DFT results

- PtPd5Ba12 (C2/m): r²SCAN+rVV10 theoretical fundamental gap including spin–orbit effects 0.00 eV
- Cu9Mg2Sc (R-3m): r2SCAN meta-GGA maximum ρλ over the transport axes 14.2 ×10⁻¹⁶ Ω m²
- CaBaRb2Br6 (P21/c): r²SCAN+rVV10 modulus of the barium nuclear quadrupole coupling e²Qq/h 7.95 MHz, highest zero-field quadrupole resonance frequency of the Ba nuclei 4.21 MHz, electric field gradient Vzz at Ca 0.41 ×10²¹ V/m², asymmetry parameter η of the Ca EFG tensor 0.09, modulus of the calcium nuclear quadrupole coupling e²Qq/h 0.406 MHz, highest zero-field quadrupole resonance frequency of the Ca nuclei 0.087 MHz
- Cu3HoBa2O7 (Pmmm): r2SCAN meta-GGA total magnetic moment μ_tot excluding 4f electrons 0.00 μB per formula unit
- Al4Pt3La2Si2 (Cmmm): r2SCAN meta-GGA bulk modulus B 120 GPa
- Sn4InPd3La2 (P-4m2): r2SCAN meta-GGA Pd–Sn nearest-neighbor distance 2.60 Å, In–Sn nearest-neighbor distance 2.83 Å, La–Sn nearest-neighbor distance 3.46 Å
- Zn3Ag4MgCa2 (P-4m2): r2SCAN meta-GGA modulus of the magnesium nuclear quadrupole coupling e²Qq/h 1.40 MHz, highest zero-field quadrupole resonance frequency of the Mg nuclei 0.421 MHz
- GaCoNb6 (Pm-3): r2SCAN meta-GGA theoretical band gap Eg 0.00 eV
- ZnMgLa2Te5 (Cmc21): r²SCAN + SOC energy separation of the spin-split valence bands 0.00 meV, k-linear spin-splitting coefficient of the valence band 0.09 eV Å, conduction-band spin splitting Δc 0.00 meV
- RhMgCa2Ba (P4/mmm): r2SCAN meta-GGA V/N 32.9 Å³ per atom
- ZrHfSi (Ima2): r2SCAN meta-GGA reflectivity (450 nm) 48 %, reflectivity (550 nm) 49 %, reflectivity (633 nm) 51 %, reflectivity (650 nm) 51 %
- SnPt2Sr2 (C2/c): r2SCAN meta-GGA Im ε_inter at ħω = 3 eV 8.5, Im ε_inter at ħω = 5 eV 6.3